First-principles data

LaBiScO2 (Cmcm) by r2SCAN => size of the Bi NMR quadrupolar coupling CQ 736 MHz, highest nuclear quadrupole resonance frequency of bismuth 123 MHz, Vzz at the Sc nucleus 5.82 ×10²¹ V/m², Sc quadrupolar asymmetry parameter ηQ 0.18, size of the Sc NMR quadrupolar coupling CQ 30.9 MHz, highest nuclear quadrupole resonance frequency of scandium 6.61 MHz
Y6Co2Zn (Immm) by r2SCAN => mean Bader atomic volume of yttrium 22.0 Å^3, mean Bader atomic volume of cobalt 26.8 Å^3, mean Bader atomic volume of zinc 38.0 Å^3
Na2WF7 (C2/c) by r2SCAN+U => magnetization M 0.00 μ_B/atom
GdYbAg2 (Fm-3m) by r2SCAN => E_f -0.30 eV per atom
ZrIr3B4 (P6_3/m) by r2SCAN => mean Bader atomic volume of zirconium 11.3 Å^3, mean Bader atomic volume of iridium 16.3 Å^3, mean Bader atomic volume of boron 6.9 Å^3
Ba2TiIrO6 (Fm-3m) by r2SCAN => Ba 5p electron count per atom (filled states) 5.9, occupied Ba 5p band centre relative to EF -11.52 eV, Ti 3d electron count per atom (filled states) 2.1, occupied Ti 3d band centre relative to EF -4.31 eV, Ir 5d electron count per atom (filled states) 6.7, occupied Ir 5d band centre relative to EF -3.75 eV
BiTeCl (P3m1) by r2SCAN shifted to the HSE06 gap+SOC => zero-frequency electronic refractive index 3.28, electronic part of the relative permittivity (εel) 10.8, index of refraction n for 589 nm light 3.46, long-wavelength Δn 0.657, birefringence value (Δn) at λ = 589 nm 0.420, direct absorption edge (α = 1 μm⁻¹) 1.01 eV
Sc3RuC4 (Immm) by r2SCAN => average imaginary part of the interband relative permittivity (800–2500 nm) 14
Rb2NaReO4 (I-4) by r2SCAN => average volume per atom 18.6 Å³/atom
TlPbGaF6 (P312) by r2SCAN => average volume per atom 18.8 Å³/atom
NbMn4In (F-43m) by r2SCAN => R(450 nm) 54 %, R(550 nm) 61 %, R(633 nm) 64 %, R(650 nm) 64 %
BiNiF5 (C2/c) by r2SCAN+U => bandgap pressure coefficient αP -4.6 meV/GPa, theoretical bandgap volume deformation potential αV 0.41 eV, logarithmic derivative of the magnetic moment with respect to volume 0.02, hydrostatic bulk modulus 88.2 GPa
Ti3TaC (C2/m) by r2SCAN => position of the reflectivity dip 400 nm, reflectivity at the dip wavelength 45 %
Sn(BF4)I (C2/m) by r2SCAN+rVV10 => electron effective mass me* along the c direction 1.1 m0, conduction-band effective mass along b 1.2 m0, effective mass of electrons normal to the (100) plane 1.8 m0
LaY2Se3 (Immm) by r2SCAN+rVV10 => density of electronic states at εF 0.52 per eV per atom
YAgZn2 (Cmcm) by r2SCAN => average volume per atom 19.0 Å³/atom